Calculated properties

formula; space group; method; result
CdGeO2; #129; rev-vdW-DF2; average volume per atom 14.8 Å^3/atom
YAgSe2; #156; SevenNet-l3i5 (machine-learned potential); ΔH_f -1.09 eV/atom
PtSn2S5Se; #8; PBE; reciprocal of the direction-averaged inverse hole effective mass 0.431 m0
GaSc3Y2N6; #12; PBE; "reciprocal of the direction-averaged inverse hole effective mass 0.423 m0; isotropic shear modulus μ (Hill approximation) 97.25 GPa; E_VRH 246.5 GPa"